Computed values

Q: What does r2SCAN on HSE06 geometries give for the (Mg_Hf + C_O) complex in HfO2 (Pca2_1) (charge +1, spin 1/2, on the O site with 3 Hf at a mean 2.10 Å, about C1 symmetry) (remark: the electron may be partly the host's own)?
A: The total spin population on the C atoms is 0.57 electrons, the total spin population on the Hf atoms is 0.11 electrons, the total spin population on the Mg atoms is 0.02 electrons and the total spin population on the O atoms is 0.29 electrons.

Task: estimate the ωB97X-D3(BJ) result for the ligand-exchange channel of the gas-phase Sn(CH3)4 + SiH3N(CH3)2 reaction leading to Sn(N(CH3)2)(CH3)3 + SiH3CH3.
Answer: ΔS of reaction at 1 bar and 298 K -1.1 J/(mol K) and ΣZPE(products) − ΣZPE(reactants) -1.8 kJ mol⁻¹

Task: estimate the PBEsol on HSE06 geometries result for the (O_i + Zr_Si) complex in quartz (SiO2) (P3_221) (charge +1, spin 1/2, about C1 symmetry, nucleus: Si with 4 O at 1.60 to 1.63 Å, 4.16 Å from the atom with the most spin).
Answer: N↑ − N↓ in the atom's Voronoi cell 0.000 electrons

Task: estimate the PBEsol (partly with r2SCAN force constants) + T-matrix and Boltzmann transport result for interstitial Zn in zinc-blende GaSb (F-43m) (neutral, 1e20 defects/cm³) (remark: the same calculation in r2SCAN missed its lab check; from a small supercell, whose images affect the defect strongly; the host's gap nearly or wholly closes in this functional).
Answer: drop in κ_lat at T = 300 K 50 % and thermal resistivity increment ΔW (300 K) 34 m K/kW